Calculated properties

DFT-r2SCAN run on LaPdSb2 (P4/nmm) finished: theoretical band gap E_g = 0.00 eV
G0W0+BSE run on CdZrSi2O7 (C2), -4.5% strain along [100], no Poisson relaxation finished: lowest direct exciton binding energy = 0.639 eV, lowest bright exciton energy = 6.104 eV, n at 589 nm including e–h interaction = 1.836
rev-vdW-DF2 run on Nb3MoSe2Te6 (P3m1), uniaxial strain ε = -1.5% along [1-100] finished: volume per atom = 24.8 Å³/atom
DFT-HSE06 run on NaFeS2 (I-42d), in the unit cell of AgFeS2 finished: mean NN distance = 2.320 angstrom, mean distance d_avg of the 4 nearest atoms from the Na site = 2.627 angstrom
DFT-HSE06 run on Ba2OSe (P4/nmm) finished: formation energy from the elements = -2.43 eV/atom
PBEsol+DMFT run on Y3Ni2ZnAl3 (P-62m) finished: theoretical band gap E_g = 0.00 eV
DFT-PBEsol run on TiMnCo4Pb2 (P4/nmm) (remark: without LO-TO splitting) finished: top zone-centre optical mode = 247 cm-1
DFT (LDA) run on XeCl2 (I4/mmm) finished: volume per atom = 35.4 Å³/atom
PBEsol+SOC run on Mn3FeNi4 (P4/mmm) finished: DOS within ~0.2 eV of E_F = 0.797 states/eV per atom, maximum atom-resolved spin moment = 3.392 μB, maximum magnitude of the site-projected orbital moment = 0.061 μB
AM05 run on LiOsBi2O6 (R3) finished: theoretical band gap E_g = 0.00 eV
DFT-PBEsol run on Fe3B2 (P4/mbm), at 3 gigapascals finished: volume per atom = 8.3 Å³/atom
r2SCAN+D3(BJ) run on beta-InSe (P63/mmc), at 0.5 GPa finished: volume per atom = 29.1 Å³/atom
DFT-r2SCAN run on Mn2SeTe (Pmmn) (remark: not the ground state) finished: density = 5.739 g/cm^3, mean NN distance = 2.760 angstrom, lattice parameter a = 3.990 angstrom, unit cell dimension b = 5.712 angstrom, c-axis length = 8.035 angstrom, mean distance d_avg of the 6 nearest atoms from the Mn site = 2.841 angstrom
GFN1-xTB (tight binding) run on Nb2SeS (Fmm2) (remark: doubtful: it includes the strain energy of another functional's geometry) finished: energy relative to the Pmm2 ordering with 25% unlike pairs = 5.274 meV atom⁻¹
DFT-PBEsol run on Zn6SSe2Te3 (Aem2) finished: average electron effective mass = 0.10 mₑ
DFT-HSE06 run on NpPt (Cmcm), (001) biaxial strain, ε = +2% finished: theoretical band gap E_g = 0.00 eV